Q: What does r²SCAN on HSE06 geometries give for a tin–iron defect pair (SnGa–FeGa) in hexagonal GaN (charge +1, spin 5/2, about Cs symmetry, nucleus: Ga with 4 N at 1.94 to 1.95 Å, 3.17 Å from the atom with the most spin, mean of 2 alike) (remark: the isotropic part lacks core polarization; in a test radical the isotropic part was over 25% off the all-electron value)?
A: The ⁶⁹Ga isotropic hyperfine coupling is 6.44 MHz and the ⁶⁹Ga anisotropic hyperfine parameter b (A∥ = a + 2b) is 1.04 MHz.

Q: What does r²SCAN+rVV10 give for the band of the bend of OH bonded to Ga and In (the highest in wavenumber of 4 such; one mode per cell) at the reacting site after the step O-H* + O-WF5* → (O)2WF4* + HF (earlier: WF6 binds at O-H and loses F as HF) on a-InGaZnO4 terminated by OH at an areal density of 6.9 nm⁻² (1.2 nm² surface cell) (remark: not checked against measurements; one small patch, and a learned potential made the glass; the product may have lower forms)?
A: The out-of-plane IR intensity per cell is 5.7 km/mol.

Task: estimate the DFT-r2SCAN result for a vacancy–vacancy defect pair (VO–VO) in α-Al2O3 (R-3c) (μ_tot(q = +3) = 1 μB, μ_tot(q = +2) = 0 μB) (remark: one charge is never the lowest (negative U); a lower electronic state was found; the pair isn't bound at some charges; such energies were too low in their lab check).
Answer: vertical emission energy for radiative electron capture at charge state +3 3.90 eV, vertical electron photoionization energy of the defect in charge state +2 6.54 eV, vertical emission energy for radiative hole capture at charge state +2 0.61 eV and vertical photoionisation energy for hole release from charge state +3 3.25 eV

Q: What does DFT-r2SCAN give for arsenic incorporated on the oxygen sublattice (AsO) in monoclinic O2Zr (P2_1/c) (at the O site with 3 Zr neighbors (average distance 2.09 Å), spin moment 1 μB in the 0 charge state and 0 μB in the -1 charge state) (remark: it has rearranged away from the named sites; one charge is never the lowest (negative U); the host also self-traps holes; such values missed their lab check)?
A: The photoluminescence linewidth at 0 K for recombination of a valence-band hole with the defect in charge state -1 is 0.48 eV.

Q: What does ωB97M-V//ωB97X-D3(BJ) give for MoI4 + SiCl4 → MoClI3 + SiCl3I (gas-phase ligand exchange)?
A: The κ_Eck at 100 °C for the highest-lying TS is 1, the κ_Eck at 200 °C for the highest-lying TS is 1, the κ_Eck at 300 °C for the highest-lying TS is 1 and the κ_Eck at 400 °C for the highest-lying TS is 1.

Q: What does RPBE//rev-vdW-DF2 give for Al(N(CH3)2)3Cl adsorbed on Al/Ru-terminated RuAl(110) (remark: the same calculation in rev-vdW-DF2 missed its lab check)?
A: The formation energy relative to Al(s), CH4(g), NH3(g), HCl(g) and H2(g) is 5.31 eV.

Task: estimate the DFT-HSE06 result for Ge-site P complexed with H in the vicinity of the Ge(001)–GeO2 interface (3.6 Å from interface 1 on the Ge side) (remark: one site in one model; shallow levels aren't counted).
Answer: thermodynamically stable charge state across the entire band gap of Ge 0.00 e

Q: What does PBEsol ΔSCF on r²SCAN+rVV10 geometries give for a surface Si atom (bonded to H and 3 N; 0.3 Å below the adsorbate-free surface's top heavy atom) beside reacted SiH3(NiPr2) (split into C6H14NSi (on N and Si), H (on Si) and 2 × H (on N)) on clean (0001) surface of β-Si3N4 (adsorbed at a surface density of 0.67 × 10¹⁴ per cm²) (remark: its lab check passed, but had no case like this; the surface is metastable, as it has a lower form; other products may be lower)?
A: The Si 2p3/2 core-level binding energy (CLBE, from the surface's pre-adsorption vacuum level, aligned to one measured peak) is 106.79 eV and the ΔE_B(Si 2p3/2) relative to the substrate line is 0.07 eV.

Q: What does CCSD(T)//ωB97X-D3(BJ) give for Ta(CH3)Cl2I2 + HI → TaCl2I3 + CH4 (gas-phase protonolysis) (remark: the same calculation in ωB97M-V missed its lab check on activation energies; its basis overbinds saddles with such heavy atoms, so the barrier is probably too low)?
A: The enthalpy of the singlet transition state relative to the separated reactants at 298 K is 24.5 kJ mol⁻¹.

Q: What does r²SCAN+rVV10//rev-vdW-DF2 give for MoF2 adsorbed on Mo/Si-terminated tetragonal MoSi2(110) (remark: the same calculation in rev-vdW-DF2 missed its lab check)?
A: The E_f [reference phases: Mo(s), HF(g), H2(g)] is -1.60 eV.

Task: estimate the r²SCAN-D4/SMD//B3LYP-D4 result for the aqueous cleavage of the Si-Ge bond of Si(OH)3-GeH3 (a cluster model of SiGe) by HF with H3O⁺ (3 further explicit waters, etchant at 1 mol/L, its parts already together, associative path) (remark: this method missed its lab check; the change with temperature is unreliable; ωB97M-V's barriers for Ge and SiGe are far above those from measured etch rates).
Answer: log10 of the per-bond transition state theory rate in s⁻¹ at 80 °C with 1 M preformed etchant complex 0.3

Q: What does DFT (LDA) give for germanium and cerium co-doped Hf0.5Zr0.5O2, monoclinic P21/c polymorph, 3.12% and 3.12% of cation sites respectively (fully relaxed, single Hf15Zr15GeCeO64 SQS)?
A: The ε_r^S (static, mean) is 18.9, the ε_min^S (static, smallest principal value) is 15.7, the intermediate principal clamped static permittivity ε^S is 19.4 and the highest principal static relative permittivity at constant strain is 21.7.

Q: What does DD-RSH-CAM give for platinum incorporated on the cadmium sublattice (PtCd) in zinc-blende CdS?
A: The shortest Pt–S bond length, q = +1 is 2.39 Å, the platinum displacement from the lattice site in the +1 charge state is 0.03 Å, the shortest Pt–S bond length, q = 0 is 2.40 Å, the platinum displacement from the lattice site in the 0 charge state is 0.26 Å, the shortest Pt–S bond length, q = -1 is 2.33 Å and the platinum displacement from the lattice site in the -1 charge state is 0.84 Å.

Task: estimate the transition-state theory on PBEsol result for a single Ni atom adsorbed at a close-packed step of Nb(110) (remark: the same calculation in r2SCAN+rVV10 missed its lab check on barriers).
Answer: terrace diffusion hop rate per path at 25 °C 200000 s⁻¹, terrace diffusion hop rate per path at 100 °C 5e+06 s⁻¹, terrace diffusion hop rate per path at 250 °C 1.9e+08 s⁻¹ and terrace diffusion hop rate per path at 400 °C 1.5e+09 s⁻¹

Q: What does DFT-r2SCAN give for an O atom (neighbours Zn at 2.05 Å (which has 4 O), In at 2.10 Å (5 O), In at 2.22 Å (7 O), In at 2.24 Å (5 O); 3.9 Å from the defect) at an O vacancy holding one H (charge +1; as H on metal; the missing O was bonded to 4 In and 1 Zn; nearest metals Zn at 2.1 Å, In at 2.3 Å, In at 2.3 Å, In at 2.5 Å and In at 2.7 Å) in amorphous In-Zn oxide (In:Zn = 2:1) (remark: such values missed their lab check; a learned potential made the glass)?
A: The ¹⁷O QCC (C_Q) is 0.89 MHz and the electric-field-gradient (EFG) asymmetry η is 0.53.

Q: What does LAK on r²SCAN geometries give for BAs (F-43m) with Si on 3.12% of the As sites (1.1×10²¹ cm⁻³) (periodic array of neutral dopants, at the undoped r2SCAN lattice, no spin-orbit coupling) (remark: the same calculation in HSE06 missed its lab check)?
A: The optical mass m_opt of the pristine host in the rigid-band approximation (RBA) at equivalent hole doping is 0.357 mₑ and the unscreened intraband plasma energy ħω_p of the dopant-free host with the Fermi level rigidly shifted to the same hole density is 2.10 eV.

Task: estimate the DD-PBE0 on r²SCAN+rVV10 geometries result for anatase-phase TiO2 with 1 Ti replaced by Gd and 1 O replaced by F in a cell of 16 formula units (unstressed, most stable arrangement identified, Pm space group) (remark: not checked against measurements; functionals give different space groups; 4f levels left out).
Answer: theoretical electronic band gap 3.6 eV

Task: estimate the r²SCAN+rVV10 result for a shorted capacitor of wurtzite Al0.86B0.14N (0001) between Ti(0001) electrodes (8 cation planes thick, ordered alloy with zigzag chains of the rarer cation, hcp Ti strained to fit the film, single domain, at the interface that the polarization points toward) (remark: not checked against measurements; an electrode reconstructed; an interface reacted; the film reconstructed here).
Answer: d_int (last cation plane of the film to first plane of the electrode) 2.17 Å, buckling Δz of the first electrode plane 0.29 Å, total Bader charge in the interface-side half of the electrode slab 12.24 e/nm², average Bader charge of the film's outermost N atoms -2.29 e and furthest extent of the film's nitrogen beyond its last cation layer towards the electrode 3.28 Å

Q: What does HISS give for phosphorus incorporated on the silicon sublattice (PSi) in sinoite (N2OSi2) (μ_tot(q = -1) = 0 μB, μ_tot(q = -2) = 1 μB) (remark: it has rearranged away from the named sites; one charge is never the lowest (negative U); such values missed their lab check)?
A: The vertical electron photoionization energy of the defect in charge state -2 is 3.22 eV and the vertical emission energy for radiative hole capture at charge state -2 is 4.21 eV.

Q: What does harmonic transition-state theory on RPBE//rev-vdW-DF2 give for the reaction RhCp(CO)2* → Rh(cyclo[CCHCHCHCH])(CO)2* + H* on Rh(100)?
A: The log10 of the reactive uptake coefficient per gas-surface collision at T = 300 °C is 0.0.

Q: What does HSE06-D3(BJ)//r²SCAN+rVV10 give for the etch step (*O)2SiF2 + F(g) → (*O)SiF3 + *O• (F• breaking the Si-O back bond, from the Si side) on amorphous SiO2 with 4.1 F per nm² (at a site where one Si atom starts bonded to F at 1.56, F at 1.58, O at 1.60, O at 1.61 Å, 1.45 nm² cell) (remark: this method missed its lab check on barriers; one patch of a glass that a learned potential made; one site of one small amorphous model; semilocal DFT tends to lower or remove radicals' barriers; the surface is metastable, as it has a lower form)?
A: The intrinsic barrier from the adsorbed state is 0.18 eV, the relative energy of the transition state, with the separated reactants as zero is 0.02 eV, the activation barrier in the reverse direction is 0.35 eV and the largest cumulative energy rise between any state and a later one on the reaction pathway is 0.18 eV.

Q: What does DFT-HSE06 give for an oxygen–germanium defect pair (O_i–Ge_La) in hexagonal La2O3 (charge +2, spin 1/2, about C1 symmetry, nucleus: O with 1 Ge at 1.77 Å and 3 La at 2.64 to 2.65 Å, 2.71 Å from the atom with the most spin)?
A: The atomic p spin population ρ_p (PAW sphere) is 0.017 electrons.

Q: What does DD-PBE0 on HSE06 geometries give for a gallium–gallium defect pair (GaIn–GaIn) in bixbyite In2O3 (Ia-3) (charge +1, spin 1/2, on the In site with 6 O at a mean 2.18 Å and the In site with 6 O at a mean 2.19 Å, about C1 symmetry, nucleus: In with 6 O at 2.09 to 2.32 Å, 4.85 Å from the atom with the most spin) (remark: the isotropic part lacks core polarization)?
A: The ¹¹⁵In isotropic hyperfine constant is -28.0 MHz and the b(¹¹⁵In) (A∥ = a + 2b) is 1.27 MHz.

Q: What does r²SCAN molecular dynamics give for the recoil ejection of GeF from the surface of surface obtained by adding 1.6 HF units per nm² to clean Ge(100) with p(2×2) dimer buckling (one run with GeF recoiling as a unit at an initial 6.676 eV along the outward normal, bound to the surface by 3 Ge–Ge bonds, its Ge starting 1.68 Å below the uppermost atom, 1.28 nm² supercell at 0 K)?
A: The GeF center-of-mass kinetic energy along the surface normal at 14.8 fs is 5.86 eV, the GeF center-of-mass kinetic energy along the surface normal at 29.8 fs is 4.35 eV, the GeF center-of-mass kinetic energy along the surface normal at 47.8 fs is 3.26 eV, the GeF center-of-mass kinetic energy along the surface normal at 67.3 fs is 2.63 eV, the GeF center-of-mass kinetic energy along the surface normal at 89.8 fs is 2.07 eV and the GeF center-of-mass kinetic energy along the surface normal at 115.3 fs is 1.55 eV.

Task: estimate the r²SCAN+rVV10 result for the etch reaction SrF2(s) + CF3COOH(g) → SrF(CF3COO)(g) + HF(g) of SrF2 bulk (Fm-3m).
Answer: overall reaction energy, normalized per atom removed 4.04 eV

Task: estimate the TASK result for interstitial Fe near the interface of Si4O5N2 on Si(001) (0.2 Å into the Si from interface 2, bonded to 1 N + 4 Si at charge +2, bonded to 1 N + 5 Si at charge -1) (remark: one site in one model).
Answer: ε(+1/0) − E_VBM, Si 0.70 eV

Q: What does DFT-r2SCAN give for Mg on Si's site next to P on C's site in 4H-SiC (P63mc) (4H polytype, charge +1, nearly C3v symmetry, local vibrational mode: the 3rd highest of 3, mostly of atoms other than the defect's Mg, 2-fold degenerate, in a phonon gap) (remark: the ground state's spin is unsure)?
A: The kinetic energy distribution (KED) fraction for one carbon atom 2.08 Å from the defect's magnesium is 0.27, the kinetic energy distribution (KED) fraction for one carbon atom 2.04 Å from the defect's magnesium is 0.22, the kinetic energy distribution (KED) fraction for one carbon atom 2.10 Å from the defect's magnesium is 0.09, the kinetic energy distribution (KED) fraction for one carbon atom 2.48 Å from the defect's magnesium is 0.09, the fraction of the mode's kinetic energy localized on the defect's Mg atom is 0.08 and the fraction of the mode's kinetic energy on a nearby Si atom (larger contribution of 2 such atoms) is 0.04.

Q: What does r²SCAN+rVV10 give for HfS2 (P-3m1) (1T polytype, uniaxial tension along [10-10], all other stress components relaxed) (remark: past the first instability in r2SCAN+rVV10)?
A: The minimum Hf–S distance at maximum stress among atoms that are neighbors in the unstrained crystal is 2.53 Å and the d_max(Hf–S) at peak stress over pairs that are neighbors at zero strain is 2.88 Å.

Q: What does LAK on r²SCAN geometries give for an O atom (neighbours Zn at 1.95 Å (which has 4 O), Zn at 1.96 Å (4 O), Zn at 2.15 Å (4 O), In at 2.18 Å (6 O); 2.9 Å from the defect) at an O vacancy holding one H (charge +1; as H on metal; the missing O was bonded to 2 In and 2 Zn; nearest metals Zn at 2.0 Å, Zn at 2.0 Å, In at 2.2 Å, In at 2.9 Å and Zn at 3.2 Å) in amorphous In-Zn oxide (In:Zn = 1:5) (remark: such values missed their lab check; a learned potential made the glass; the sign means little, as η is near 1)?
A: The ¹⁷O QCC (C_Q) is 1.46 MHz and the electric-field-gradient (EFG) asymmetry η is 0.93.

Task: estimate the r²SCAN+rVV10 result for antipolar orthorhombic (Pbca) HfO2 co-doped with 6.25 cat.% Sc and 3.12 cat.% W (fully relaxed, single Hf29Sc2WO64 SQS) (remark: not checked against measurements).
Answer: relative energy (polar Pca2_1 phase = 0) -17.6 meV per formula unit

Task: estimate the r²SCAN+rVV10 result for the reaction H2S → SH* + H* (dissociative adsorption) on bare monoclinic HfO2(-111) (cell area 1.31 nm²).
Answer: Δμ⊥ of the cell (outward), products adsorbed relative to the surface before the step -0.29 e Å

Task: estimate the rev-vdW-DF2 result for the transition state for diffusion of Si into the Cu(100) surface (1.7 Si atoms/nm², between its most stable site on the surface and that 2.15 to 4.3 Å deep) (remark: a whole plane shifted sideways, so it may depend on the slab's size; the saddle leads to a state with a displaced host atom).
Answer: ν_⊥(Si) (lower of two modes perpendicular to the path, fixed host) 349 1/cm and Si local vibrational mode (LVM) frequency, higher of two normal to the migration path, host frozen 359 1/cm